Simulation summary

[r²SCAN+U] nickel tungstate (P2/c): thermal-conductivity-weighted median phonon mean free path Λ50 at 300 K (Boltzmann transport, r2SCAN with Hubbard U) = 38.0 nm, 4-phonon to total scattering rate ratio τ_4ph⁻¹/τ_tot⁻¹ for heat-carrying modes (phonon BTE, r2SCAN+U, 300 K) = 4.0 %
[r²SCAN+U] CrMoO7V (P-1): thermal-conductivity-weighted median phonon mean free path Λ50 at 300 K (Boltzmann transport, r2SCAN with Hubbard U) = 5.8 nm, 4-phonon to total scattering rate ratio τ_4ph⁻¹/τ_tot⁻¹ for heat-carrying modes (phonon BTE, r2SCAN+U, 300 K) = 28.5 %
[r²SCAN+U] LuO4W (P2/c): thermal-conductivity-weighted median phonon mean free path Λ50 at 300 K (Boltzmann transport, r2SCAN with Hubbard U) = 34.3 nm, 4-phonon to total scattering rate ratio τ_4ph⁻¹/τ_tot⁻¹ for heat-carrying modes (phonon BTE, r2SCAN+U, 300 K) = 4.5 %
[r²SCAN+U] Mn5Fe4O12 (P-1): thermal-conductivity-weighted median phonon mean free path Λ50 at 300 K (Boltzmann transport, r2SCAN with Hubbard U) = 91.1 nm, 4-phonon to total scattering rate ratio τ_4ph⁻¹/τ_tot⁻¹ for heat-carrying modes (phonon BTE, r2SCAN+U, 300 K) = 4.0 %
[r²SCAN+U] ScCrSbO6 (Cc): thermal-conductivity-weighted median phonon mean free path Λ50 at 300 K (Boltzmann transport, r2SCAN with Hubbard U) = 51.4 nm, 4-phonon to total scattering rate ratio τ_4ph⁻¹/τ_tot⁻¹ for heat-carrying modes (phonon BTE, r2SCAN+U, 300 K) = 2.8 %
[r²SCAN+U] AsNiO3 (P1): thermal-conductivity-weighted median phonon mean free path Λ50 at 300 K (Boltzmann transport, r2SCAN with Hubbard U) = 41.1 nm, 4-phonon to total scattering rate ratio τ_4ph⁻¹/τ_tot⁻¹ for heat-carrying modes (phonon BTE, r2SCAN+U, 300 K) = 5.0 %, r2SCAN+U isotope effect P = κ_pure/κ_nat − 1 on the lattice thermal conductivity at 300 K = 0.5 %
[r²SCAN+U] Co2MgMn2O8 (Imm2): thermal-conductivity-weighted median phonon mean free path Λ50 at 300 K (Boltzmann transport, r2SCAN with Hubbard U) = 158.8 nm, 4-phonon to total scattering rate ratio τ_4ph⁻¹/τ_tot⁻¹ for heat-carrying modes (phonon BTE, r2SCAN+U, 300 K) = 1.9 %
[r²SCAN+U] FeNaO4Sn (Pmc21): thermal-conductivity-weighted median phonon mean free path Λ50 at 300 K (Boltzmann transport, r2SCAN with Hubbard U) = 27.6 nm, 4-phonon to total scattering rate ratio τ_4ph⁻¹/τ_tot⁻¹ for heat-carrying modes (phonon BTE, r2SCAN+U, 300 K) = 7.8 %
[r²SCAN+U] NiO (Fm-3m): thermal-conductivity-weighted median phonon mean free path Λ50 at 300 K (Boltzmann transport, r2SCAN with Hubbard U) = 161.2 nm, 4-phonon to total scattering rate ratio τ_4ph⁻¹/τ_tot⁻¹ for heat-carrying modes (phonon BTE, r2SCAN+U, 300 K) = 9.3 %
[r²SCAN+U] Ba3Fe2O9Te (P63mc): thermal-conductivity-weighted median phonon mean free path Λ50 at 300 K (Boltzmann transport, r2SCAN with Hubbard U) = 22.4 nm, 4-phonon to total scattering rate ratio τ_4ph⁻¹/τ_tot⁻¹ for heat-carrying modes (phonon BTE, r2SCAN+U, 300 K) = 8.5 %
[r²SCAN+U] FeLaO6SnSr (Pc): thermal-conductivity-weighted median phonon mean free path Λ50 at 300 K (Boltzmann transport, r2SCAN with Hubbard U) = 73.0 nm, 4-phonon to total scattering rate ratio τ_4ph⁻¹/τ_tot⁻¹ for heat-carrying modes (phonon BTE, r2SCAN+U, 300 K) = 6.5 %
[r²SCAN+U] SrCaCu(PO4)2 (P-1): thermal-conductivity-weighted median phonon mean free path Λ50 at 300 K (Boltzmann transport, r2SCAN with Hubbard U) = 20.4 nm, 4-phonon to total scattering rate ratio τ_4ph⁻¹/τ_tot⁻¹ for heat-carrying modes (phonon BTE, r2SCAN+U, 300 K) = 8.0 %
[r²SCAN+U] CoTi2O5 (Cmcm): thermal-conductivity-weighted median phonon mean free path Λ50 at 300 K (Boltzmann transport, r2SCAN with Hubbard U) = 56.6 nm, 4-phonon to total scattering rate ratio τ_4ph⁻¹/τ_tot⁻¹ for heat-carrying modes (phonon BTE, r2SCAN+U, 300 K) = 8.1 %, r2SCAN+U isotope effect P = κ_pure/κ_nat − 1 on the lattice thermal conductivity at 300 K = 0.2 %
[r²SCAN+U] O3-sodium chromite: thermal-conductivity-weighted median phonon mean free path Λ50 at 300 K (Boltzmann transport, r2SCAN with Hubbard U) = 28.0 nm, 4-phonon to total scattering rate ratio τ_4ph⁻¹/τ_tot⁻¹ for heat-carrying modes (phonon BTE, r2SCAN+U, 300 K) = 8.4 %
[r²SCAN+U] FeNi2O6Pd (R3): thermal-conductivity-weighted median phonon mean free path Λ50 at 300 K (Boltzmann transport, r2SCAN with Hubbard U) = 64.4 nm, 4-phonon to total scattering rate ratio τ_4ph⁻¹/τ_tot⁻¹ for heat-carrying modes (phonon BTE, r2SCAN+U, 300 K) = 2.0 %
[r²SCAN+U] CuFeGaO4 (Imma): thermal-conductivity-weighted median phonon mean free path Λ50 at 300 K (Boltzmann transport, r2SCAN with Hubbard U) = 39.2 nm, 4-phonon to total scattering rate ratio τ_4ph⁻¹/τ_tot⁻¹ for heat-carrying modes (phonon BTE, r2SCAN+U, 300 K) = 4.4 %
[r²SCAN+U] RaCaCu2O4 (P4/mmm): thermal-conductivity-weighted median phonon mean free path Λ50 at 300 K (Boltzmann transport, r2SCAN with Hubbard U) = 8.0 nm, 4-phonon to total scattering rate ratio τ_4ph⁻¹/τ_tot⁻¹ for heat-carrying modes (phonon BTE, r2SCAN+U, 300 K) = 8.8 %, r2SCAN+U lattice thermal conductivity at 300 K for a grain size of 50 nm, normalized to the bulk value = 72.7 %
[r²SCAN+U] SrCaMn(PO4)2 (P-1): thermal-conductivity-weighted median phonon mean free path Λ50 at 300 K (Boltzmann transport, r2SCAN with Hubbard U) = 16.2 nm, 4-phonon to total scattering rate ratio τ_4ph⁻¹/τ_tot⁻¹ for heat-carrying modes (phonon BTE, r2SCAN+U, 300 K) = 10.0 %
[r²SCAN+U] Mg30MnO32Zn (P4/mmm): thermal-conductivity-weighted median phonon mean free path Λ50 at 300 K (Boltzmann transport, r2SCAN with Hubbard U) = 223.0 nm, 4-phonon to total scattering rate ratio τ_4ph⁻¹/τ_tot⁻¹ for heat-carrying modes (phonon BTE, r2SCAN+U, 300 K) = 5.0 %
[r²SCAN+U] Cu6GdIO8 (Fm-3m): thermal-conductivity-weighted median phonon mean free path Λ50 at 300 K (Boltzmann transport, r2SCAN with Hubbard U) = 83.0 nm, 4-phonon to total scattering rate ratio τ_4ph⁻¹/τ_tot⁻¹ for heat-carrying modes (phonon BTE, r2SCAN+U, 300 K) = 5.0 %
[r²SCAN+U] 8H hexagonal perovskite Ba2CrO6Ta: thermal-conductivity-weighted median phonon mean free path Λ50 at 300 K (Boltzmann transport, r2SCAN with Hubbard U) = 60.2 nm, 4-phonon to total scattering rate ratio τ_4ph⁻¹/τ_tot⁻¹ for heat-carrying modes (phonon BTE, r2SCAN+U, 300 K) = 4.4 %
[r²SCAN+U] VOF (Pmn21): thermal-conductivity-weighted median phonon mean free path Λ50 at 300 K (Boltzmann transport, r2SCAN with Hubbard U) = 24.6 nm, 4-phonon to total scattering rate ratio τ_4ph⁻¹/τ_tot⁻¹ for heat-carrying modes (phonon BTE, r2SCAN+U, 300 K) = 4.0 %, r2SCAN+U lattice thermal conductivity at 300 K for a grain size of 50 nm, normalized to the bulk value = 63 %
[r²SCAN+U] NiO4Ta (I41md): thermal-conductivity-weighted median phonon mean free path Λ50 at 300 K (Boltzmann transport, r2SCAN with Hubbard U) = 46.8 nm, 4-phonon to total scattering rate ratio τ_4ph⁻¹/τ_tot⁻¹ for heat-carrying modes (phonon BTE, r2SCAN+U, 300 K) = 5.4 %, r2SCAN+U isotope effect P = κ_pure/κ_nat − 1 on the lattice thermal conductivity at 300 K = 0.4 %
[r²SCAN+U] Al2O7V2 (C2/c): thermal-conductivity-weighted median phonon mean free path Λ50 at 300 K (Boltzmann transport, r2SCAN with Hubbard U) = 11.5 nm, 4-phonon to total scattering rate ratio τ_4ph⁻¹/τ_tot⁻¹ for heat-carrying modes (phonon BTE, r2SCAN+U, 300 K) = 9.4 %, r2SCAN+U lattice thermal conductivity at 300 K for a grain size of 50 nm, normalized to the bulk value = 74.1 %